| Compound | Space group | Case | Method | (V − V0)/V0 [%] |
|---|---|---|---|---|
| Pd6Si | P4/mmm | under 6 GPa pressure | r2SCAN | -3.055 |
| BeSe | P63/mmc | under 8 GPa pressure | HSE06 | -6.967 |
| SnZn4Se5 | I4/mmm | at 15 GPa | r2SCAN | -13.94 |
| BaAl2ZrO6 | P4/mmm | under 20 GPa pressure | r2SCAN | -7.750 |
| YV2Ru3 | P4/mmm | under 12 GPa pressure | r2SCAN | -5.465 |
| WTi2Si2C5 | R3m | under 5 GPa pressure | r2SCAN | -2.334 |
| Sc3RhCo2 | I4/mmm | under 1.5 GPa pressure | r2SCAN | -1.294 |
| CaO2 | I4/mmm | at 8 GPa | HSE06 | -8.694 |
| In3Te2 | R-3m | under 2 GPa pressure | r2SCAN | -5.033 |
| C18H12N2O2 | C2 | under 6 GPa pressure | r2SCAN+D3(BJ) | -20.70 |
| HfZr3STe7 | P3m1 | at 1.5 GPa | r2SCAN+D3(BJ) | -4.798 |
| Ge3Si6C5 | R3m | under 1 GPa pressure | r2SCAN+rVV10 | 0.443 |